Calculated properties

[HSE] monoclinic gallium oxide, substitutional Mo impurity at the Ga site (Mo_Ga), charge 0, spin 3/2, on the Ga site with 6 O at a mean 2.00 Å, about Cs symmetry, nucleus: Ga with 6 O at 1.93 to 2.09 Å, 3.12 Å from the atom with the most spin, mean of 2 alike (remark: the isotropic part lacks core polarization): isotropic hyperfine parameter a(⁶⁹Ga) = 34.2 MHz, ⁶⁹Ga anisotropic hyperfine parameter b (A∥ = a + 2b) = 0.78 MHz
[r²SCAN on HSE06 geometries] gallium nitride, substitutional Ca impurity at the Ga site (Ca_Ga), charge 0, spin 1/2, about Cs symmetry, nucleus: Ga with 4 N at 1.93 to 1.95 Å, 3.38 Å from the atom with the most spin (remark: the isotropic part lacks core polarization; in a test radical the isotropic part was over 25% off the all-electron value): isotropic hyperfine parameter a(⁶⁹Ga) = -16.5 MHz, ⁶⁹Ga anisotropic hyperfine parameter b (A∥ = a + 2b) = 0.57 MHz